Calculated properties

CsTlBr3 (Fm-3m), along: 1 0 0; r2SCAN+rVV10; theoretical tensile strength 2.6 GPa; strain at ultimate tensile strength (UTS) 16 %
Na2GaAlC2 (P-4m2), along: 0 0 1; r2SCAN; theoretical tensile strength 3.9 GPa; strain at ultimate tensile strength (UTS) 8 %
NdThOs3Si3 (P4/nmm), along: 0 0 1; r2SCAN; theoretical tensile strength 3.9 GPa; strain at ultimate tensile strength (UTS) 10 %